DFT results

crystal  space group  theory  speed of sound (shear waves, polycrystal) [km/s]  Debye temperature derived from elastic moduli [K]
orthorhombic Mg2ZnCdS3Se  Amm2, orthorhombic  MACE-MPA-0 (machine-learned potential)  2.378  275.1